First-principles data

1. cubic Al2Pt (Fm-3m, no. 225), interstitial P (P_i) diffusion, resting state P_Pt plus kicked-out Pt, rate-limiting saddle of three-dimensional migration, CN = 4 Al + 3 Pt, off-lattice host Al: DFT (r2SCAN) shortest P-Al interatomic distance 2.30 Å, shortest P-Pt interatomic distance 2.36 Å, off-center displacement of P from the vacancy at the nearest ideal Al site 1.23 Å
2. tetragonal Al3Nb (I4/mmm, no. 139), V_Al–P complex, most stable of the nonequivalent Al vacancy sites, P with 8 Al and 4 Nb neighbors: DFT (r2SCAN) shortest P-Al interatomic distance 2.71 Å, shortest P-Nb interatomic distance 2.79 Å, off-center displacement of P from the vacancy at the nearest ideal Al site 0.00 Å
3. cubic AlOs (Pm-3m, no. 221), interstitial P (P_i) diffusion, highest saddle point for 3D diffusion, P coordinated by 3 Al and 6 Os, host Al displaced from lattice sites: DFT (r2SCAN) shortest P-Al interatomic distance 2.07 Å, shortest P-Os interatomic distance 2.14 Å, off-center displacement of P from the vacancy at the nearest ideal Al site 1.07 Å, site-to-site distance d for the P jump 2.12 Å